Computed values

BaAl4O7 in C2/c, No. 15 | rigid-ion Morse (force field) | average volume per atom 13 Å³/atom
V2CrFe in Fm-3m, on the lattice of V2MoFe | DFT-r2SCAN (remark: doubtful) | net spin moment 0.1 μB/atom
Pd3Au4 in Immm | mBEEF (remark: doubtful: it includes the strain energy of another functional's geometry) | ΔEf -0.1 eV atom⁻¹
FeSi in F-43m, No. 216 | DFT-PBEsol | net spin moment 0.5 μB/atom [measured: FeSi (phase not stated): saturation moment per atom = 0.1 μB (5 K, disordered alloy, per Fe atom, magnetisation measurements)]
Ti2FePdAs2 in I-42d, No. 122, 2.5 GPa | DFT-r2SCAN | average volume per atom 16 Å³/atom
YCoNiAs2 in P4/nmm, No. 129 | DFT-PBEsol | density of states N(E) averaged over approximately EF ± 0.2 eV 0.504 states/eV per atom
K2NiF4-type La2NiO4, (001) biaxial strain, ε = +1% | DFT-r2SCAN | relative change in the (001) interplanar spacing -0.748 %
BaGa2GeO6 in R3, No. 146, ordered, space group R3, 67% unlike pairs | DFT-PBEsol | calculated Eg 3.4 eV
VCu6In in P4/mmm, No. 123 | DFT-r2SCAN (remark: not the ground state) | transverse acoustic velocity vT in polycrystalline form 2.103 km/s | Debye temperature from elastic wave velocities 299.2 K
H4Hg2N2BrCl in Pmm2, -1.2% biaxial strain in the (001) plane | HSE06+BSE | n_BSE(589 nm) 2.131
Ti5NbRu6 in Immm | vdW-DF3-opt2 | density of states N(E) averaged over approximately EF ± 0.4 eV 0.517 states/eV per atom
CuHg2AlSe4 in I-42m, No. 121 | DFT-HSE06 | calculated Eg (direct) 0.857 eV
SnPtS4 in P2/m, No. 10 | r2SCAN+rVV10 | cell parameter a 5.587 Å | lattice parameter b 3.611 Å | c lattice constant 6.223 Å | ρ 5.848 g/cm³ | mean nearest-neighbour (NN) spacing 2.424 Å | lattice parameter β (conventional cell) 90.84 deg
Ba6AlBiSb in P-6 | DFT-PBEsol | average volume per atom 41 Å³/atom
W8Re in I4/mmm | DFT (LDA) | calculated Eg 0.0 eV
Ga4BP5 in R3m, No. 160 | AK13 | average electron effective mass 0.25 m0
InB7P6As2 in P3m1, No. 156, (0001) biaxial strain, ε = +1.6% | HSE06+D3(BJ) | calculated Eg 0.0 eV
ordered GeSe0.25Te0.75 in Cm, No. 8, (001) biaxial strain, ε = -3.6% | DFT-HSE06 | average volume per atom 26 Å³/atom
B2 CoFe in Pm-3m, No. 221, uniaxial [001] strain of +0.8% | PBEsol+SOC | net spin moment 2.2 μB/atom [measured: unstrained CoFe (CsCl type (B2), Pm-3m): saturation moment per atom = 2.35 μB (atomically ordered)]
GeSb4S7 in P-3m1, No. 164, (0001) in-plane biaxial strain of +1.5%, no out-of-plane cell relaxation | r2SCAN+rVV10 | directional harmonic mean hole mass ⟨1/mh*⟩⁻¹ 0.473 m0 | E(ε) − E(0) 4.159 meV/atom | avg. in-plane stress (+ = tension) 1.923 GPa
UFe2P2 in P4/nmm, No. 129, (001) biaxial strain, ε = +1% | optB86b-vdW | density of states N(E) averaged over approximately EF ± 0.2 eV 1.009 states/eV per atom | degree of spin polarisation around EF 46.14 % | largest atomic spin magnetic moment 0.426 μ_B
Ni5Co2Sn in I4/mmm, No. 139 | DFT-r2SCAN | average volume per atom 12 Å³/atom
Rb4CdAs2 in R-3m, No. 166 | DFT-HSE06 | calculated Eg 1.1 eV
ordered Cd0.6Zn0.4S0.2Se0.8 in R3m, No. 160 | Stillinger-Weber (force field) | single-crystal elastic constant C44 26.53 GPa | Poisson's ratio (Voigt–Reuss–Hill average) 0.276 | polycrystalline longitudinal sound velocity 4.361 km/s | transverse acoustic velocity vT in polycrystalline form 2.427 km/s | Debye temperature from elastic wave velocities 275.1 K
ordered Mg1.5Zn0.5AlPN4 in P1, No. 1 | DFT-r2SCAN | average electron effective mass 0.37 m0
BaAuSeF in P4/nmm, No. 129 | SevenNet-0 (machine-learned potential) | average volume per atom 23 Å³/atom
SrCu2S2 in P-3m1 | DFT (LDA) (remark: doubtful: it includes the strain energy of another functional's geometry) | ΔEf -1.0 eV atom⁻¹
Ag12CuIn3 in P4/mmm, No. 123 | DFT (LDA) (remark: doubtful: it includes the strain energy of another functional's geometry) | ΔEf 0.0 eV atom⁻¹
MnZn2WO6 in P1, No. 1, up-up-down spin configuration | DFT-PBEsol | mean nearest-neighbour (NN) spacing 1.926 Å
Fe3Co3Pd2 in Fmmm | RPA@PBEsol (remark: doubtful: it includes the strain energy of another functional's geometry) | ΔEf 0.0 eV atom⁻¹
Au7Cu in I4/mmm, No. 139 | DFT-HSE06 | ΔEf 0.0 eV atom⁻¹
MoSiC2 in P-4m2, No. 115, 7.5 GPa | DFT-PBEsol | lowest zone-center optical phonon frequency (negative if imaginary) 186.1 cm^-1